1. Li8Mn3Ti4O15 [Cm]: r2SCAN+U magnetisation μ₀M with spins free to rotate 0.00 T, net magnetization per magnetic atom after relaxation of the spin directions 0.00 μB
2. BaAg<sub>3</sub>P [Cmcm, #63], NSP calculation: DFT (r2SCAN) cell volume per atom 23 A^3/atom
3. ScV<sub>2</sub>O<sub>6</sub> [Cm, #8]: PBEsol+DMFT at 600 K, paramagnetic largest instantaneous local magnetic moment along one axis from DMFT 1.62 μB, maximum persistent local magnetic moment along one axis in the paramagnetic state (DMFT) 0.99 μB, DMFT band gap in the paramagnetic phase 0.8 eV
4. Ni2Fe10O15(SeO3)2 [P321]: r2SCAN+U+rVV10 net spin moment 0.0 μB/atom